Simulation summary

With r²SCAN, we obtain for ThTeS in #62 (elements: S and Te) an energy of the cheapest swap of S and Te of 1.29 eV.